Q: What does r2SCAN+rVV10 give for Ag_5 cluster on monolayer MoS2 (most favorable lying-down configuration) (remark: the program warned about an electronic state; the flat form isn't level)?
A: The d_min(Ag-Ag) in the cluster is 2.68 angstrom, the shortest bond length to surface S is 2.57 angstrom, the total Bader charge of the cluster is 0.55 e, the net Hirshfeld spin moment of the cluster is 0.5 μ_B and the adhesion energy of the cluster to the support, without cluster relaxation energy (positive = attractive) is 2.26 eV.

Task: estimate the r2SCAN+rVV10 result for Ag_4 cluster on the clean TiN(100) surface (most stable 3D or vertical isomer).
Answer: d_min(Ag-Ag) in the cluster 2.59 angstrom, shortest bond length to surface N 2.21 angstrom, total Bader charge of the cluster -0.28 e, net Hirshfeld spin moment of the cluster 0.0 μ_B and adhesion energy of the cluster to the support, without cluster relaxation energy (positive = attractive) 3.09 eV